Calculated properties

ScCoC in P4₂/mmc, No. 131
functional: DFT (r2SCAN)
net spin moment: 0.00 Bohr magnetons per atom